Crystal  Symmetry  System  Functional  Remark  Result
GaAl2BN4  I-4  -  mTASK  -  hole effective mass (harmonic mean over directions) 0.623 m_0
NaBeSb  P6_3/mmc  (11-20) face, 6.2 Å slab  hybrid DFT (HSE06)  -  calculated min. direct gap 1.799 eV
MnZnGa2  P4/mmm  -  HSEsol  -  N(E) within ~0.4 eV of EF 0.208 states/eV per atom; maximum local spin moment 4.024 μB
Sr3SbO6  R-3  -  DFT (PBEsol)  -  N(E) within ~0.4 eV of EF 0.843 states/eV per atom
V2ZrCrN4  Pmmm  -  PET-OMat-S (machine-learned potential)  -  Debye temperature from elastic wave velocities 610.9 K
HgWO4  C2/c  N substituting for O (4-fold site), 1 in 16  DFT (PBEsol)  doubtful  calculated width of the largest electronic gap close to EF 1.515 eV
MgYHgTl  F-43m  (110) face, 7.6 Å slab  DFT (PBEsol)  -  mean NN distance 3.052 Å; z_max − z_min of the slab's atomic positions 5.757 Å; smallest interatomic separation 3.032 Å
Bi4SeS  P-3m1  tellurium on the selenium site, on 1 of 6 sublattice sites  optB88-vdW  -  N(E) within ~0.4 eV of EF 0.497 states/eV per atom
Hg8N4ICl3  P-3m1  -  hybrid DFT (HSE06)  -  ρ_calc 7.256 g/cm3; mean NN distance 2.383 Å; unit-cell parameter a 6.707 Å; length of lattice vector c 11.13 Å; average distance between Cl and its 6 nearest neighbours 3.377 Å; average distance between I and its 6 nearest neighbours 3.353 Å
Ba4SrCa3Te8  R-3m  -  PET-MAD-S 1.6 (machine-learned potential)  -  V/N 38.5 Å³ per atom
Ga5Al3P8  Cm  sulfur on the phosphorus site (site 4 of 8), on 1 of 16 sublattice sites  DFT (r2SCAN)  -  unit-cell parameter a 25.26 Å; b lattice parameter 3.860 Å; length of lattice vector c 6.718 Å; mean dopant-site bond length (CN = 4) 2.444 Å; relative change in mean atomic volume 0.013 %
Sr4CaB3PN5  Pm  large pair separation  DFT (r2SCAN)  -  N(E) within ~0.4 eV of EF 0.050 states/eV per atom
BaNb4O6  P4/mmm  -  r2SCAN+SOC  -  N(E) within ~0.4 eV of EF 0.233 states/eV per atom
Mg2Cd2ZnS5  Cm  Ga substituting for Cd (site 1 of 2), 25% Ga  PBEsol+D3(BJ)  -  calculated width of the largest electronic gap close to EF 1.653 eV; calculated energy gap between occupied and unoccupied states 0.000 eV
AlSe  P6_3mc  atomically thin sheet, 2 ML  HSE06@PBE  -  calculated Eg 2.34 eV
KHgTlTe  F-43m  (110) face, 5.7 Å slab  hybrid DFT (HSE06)  doubtful: the cells may differ in a second way, such as a distortion that only some of them made, so their differences needn't come from the stated change  VBM depth below vacuum 3.99 eV
Sc4BBi2  I4/mmm  silicon on the bismuth site, on 1 of 10 sublattice sites  hybrid DFT (HSE06)  -  ΔE_sub 0.34 eV
MgCd2Hg2Te5  R3m  (11-20) face, 4.6 Å slab  DFT (r2SCAN)  -  CBM depth below vacuum 3.41 eV
orthorhombic SiSe2  -  palladium on the silicon site, on 1 of 16 sublattice sites  HISS  -  calculated energy gap between occupied and unoccupied states 1.502 eV
AuCu5Sn6  P-31m  (11-20) face, 10.8 Å slab  HISS  -  vacuum work function 4.53 eV
Pt3S2Se2Te2  P3m1  P substituting for S (site 2 of 2), 1 in 8  DFT (LDA)  doubtful: it includes the strain energy of another functional's geometry  ΔE_sub -0.04 eV
Pd2PtNiS8  C2/m  -  HSE06+D3  -  ρ_calc 5.263 g/cm3; mean NN distance 2.295 Å; unit-cell parameter a 11.81 Å; b lattice parameter 6.881 Å; length of lattice vector c 6.818 Å; ∠(a, c) of the conventional cell 124.5 °
Ga5Al3N7P  P3m1  germanium on the gallium site (site 3 of 5), on 1 of 15 sublattice sites  SOGGA  -  ΔE_sub 2.42 eV
Ir3Sn7  Im-3m  nickel on the iridium site, on 1 of 12 sublattice sites  r2SCAN+rVV10  -  N(E) within ~0.4 eV of EF 0.284 states/eV per atom